formula & space group & case & functional & remark & result \\
\hline
KGe2N3 & Cmc21 & - & DFT-r2SCAN & - & formation energy per atom -0.3 eV atom⁻¹ \\
lanthanum vanadium oxide LaV3O6 & P2_1/c & - & DFT-HSE06 & - & atomic volume 11 Å³ per atom \\
VBO4 & C222_1 & - & DFT-HSE06 & - & magnetic moment per atom 0.0 μB/atom \\
indium zirconium nitride InZrN & P3m1 & - & DFT-r2SCAN & - & atomic volume 17 Å³ per atom \\
lead titanium oxide Pb9Ti5O28 & Cmmm & - & r2SCAN+U+rVV10 & - & atomic volume 13 Å³ per atom \\
HgGaAsTe & P3m1 & - & DFT-r2SCAN & - & atomic volume 28 Å³ per atom \\
intermetallic Cd3Sn & Pm-3m & - & DFT-r2SCAN & - & theoretical energy gap 0.0 eV \\
Sc2RhIr11Sn2B2 & P4mm & (001) slab & DFT-r2SCAN & - & surface energy σ 2.0 J/m² \\
cesium silicide CsSi & P-43n & - & DFT-r2SCAN & - & mass density 3.39 g/cm3; formation energy ΔE_cp relative to the most competing phases -166 meV/atom; atomization energy per atom 2.84 eV atom⁻¹ \\
BaCrNb4O8 & P4/m & - & DFT-r2SCAN & - & bulk modulus 190 GPa \\
MgGaAsPo & R3m & (01-12) slab & DFT-r2SCAN & - & surface energy σ 0.4 J/m² \\
intermetallic CaTa2Ni4 & I4/mmm & - & DFT-r2SCAN & - & formation energy per atom 0.0 eV atom⁻¹ \\
Ti6Nb3Mn12AlSn2 & P-3m1 & double counting: fixed, bands: r2scan, kelvin: 600 & r2SCAN+DMFT at 600 K with a fixed double counting, paramagnetic & - & gap in the paramagnetic DMFT spectral function 0.0 eV; largest instantaneous local magnetic moment along one axis from DMFT 2.37 Bohr magnetons \\
AlO(NO3) & Pcca & - & r2SCAN+rVV10 & - & formation energy per atom -1.5 eV atom⁻¹ \\
FeSiN2 & Pna2_1 & - & DFT-r2SCAN & - & mass density 4.49 g/cm3; formation energy ΔE_cp relative to the most competing phases 75 meV/atom; atomization energy per atom 5.45 eV atom⁻¹ \\
titanium chromium arsenide TiCrAs & P-62m & double counting: fixed, bands: r2scan, kelvin: 600 & r2SCAN+DMFT at 600 K with a fixed double counting, paramagnetic & - & gap in the paramagnetic DMFT spectral function 0.0 eV; largest screened local moment along one axis from paramagnetic DMFT 1.09 Bohr magnetons; largest instantaneous local magnetic moment along one axis from DMFT 2.30 Bohr magnetons \\
Co4Sn5 & Pnma & - & DFT-r2SCAN & - & magnetic moment per atom 0.0 μB/atom \\
intermetallic ZrCo2Ag & P-1 & - & DFT-r2SCAN & the magnetic order is undecided & maximum local magnetic moment 1.68 Bohr magnetons; volume magnetization μ_0M 0.00 T; magnitude of the spin polarisation P at the Fermi energy 0.00 %; energy advantage of parallel spin alignment over the best alternative arrangement -3 meV per magnetic atom \\
SiSe & P4_2/ncm & - & r2SCAN+rVV10 & - & magnetic moment per atom 0.0 μB/atom \\
intermetallic CrGa & R-3m & - & DFT-r2SCAN & - & formation energy per atom 0.0 eV atom⁻¹ \\
manganese tantalum niobium sulfide MnTaNb2S6 & P1 & - & r2SCAN+rVV10 & - & magnetic moment per atom 0.0 μB/atom \\
Zn2Sb2S5 & P2 & - & r2SCAN+rVV10 & - & formation energy per atom -0.5 eV atom⁻¹ \\
strontium molybdenum oxide SrMo2O7 & P1 & - & DFT-r2SCAN & - & atomic volume 15 Å³ per atom \\
GaSn2O3(BO3) & P-1 & - & r2SCAN+rVV10 & - & atomic volume 12 Å³ per atom \\